{"formula": "C49 TiSi2", "sg": "Cmcm", "case": "(001) surface, 8.9 Å film", "xc": "DFT-PBEsol", "surface energy [J/m2]": 1.83}
{"formula": "TiNbSi2", "sg": "Immm", "case": "(010) surface, 8.9 Å film", "xc": "WC", "remark": "doubtful: it includes the strain energy of another functional's geometry", "surface energy [J/m2]": 1.47}
{"formula": "SnSSe", "sg": "P63mc, #186", "case": "two-dimensional structure, 4L", "xc": "rev-vdW-DF2", "remark": "doubtful", "electron affinity [eV]": 6.13}
{"formula": "β-Ge3N4", "sg": "P63/m", "case": "(0001) surface, 7.7 Å film", "xc": "HSE06@PBE", "ionization potential [eV]": 6.77}
{"formula": "TiSiO4", "sg": "Cmmm, #65", "xc": "DFT-PBEsol", "calculated widest gap near the Fermi level [eV]": 1.076, "calculated gap between filled and empty levels [eV]": 1.076}
{"formula": "In3Ga3As2Sb4", "sg": "Cm, #8", "xc": "DFT-PBE", "mean distance from As to its 4 nearest neighbours [Å]": 2.611}
{"formula": "WC-type NbN", "xc": "DFT-PBE", "formation energy [eV/atom]": -1.17, "experiment": "NbN (ε, hexagonal, P63/mmc): formation enthalpy = -236.6 kJ/mol, or -1.226 eV/atom"}
{"formula": "wurtzite BP", "sg": "P63mc, #186", "case": "(11-20) facet, film 7.9 angstroms in thickness", "xc": "RPBE", "electron affinity [eV]": 4.48}
{"formula": "alpha-GeSe", "xc": "rev-vdW-DF2", "formation energy [eV/atom]": -0.25, "experiment": "formation enthalpy = -50.3 kJ/mol (298.15 K, fluorine combustion calorimetry)"}
{"formula": "Al5P3As2", "sg": "R3m", "case": "(11-20) surface, 5.9 Å film", "xc": "DFT-PBE", "surface energy [J/m2]": 0.85}
{"formula": "WP2", "sg": "Cmc21", "case": "(010) surface, 5.6 Å film", "xc": "DFT-PBE", "work function [eV]": 5.01}
{"formula": "CdHgZn2S4", "sg": "Cm, #8", "case": "(010) facet, film 7.9 angstroms in thickness", "xc": "HSE06@PBE", "electron affinity [eV]": 3.90}